DFT results

monoclinic RuNiGe2 in P2_1/m, (001) slab, 6.3 Å film by DFT-PBEsol → surface energy 1.80 J/m²